Calculated properties

## Nd3Au6Sn5 in Pmmn
DFT-r2SCAN results
Sn 5p electron count per atom (filled states): 2.9
barycentre of the filled part of the Sn 5p band referenced to the Fermi energy: -3.24 eV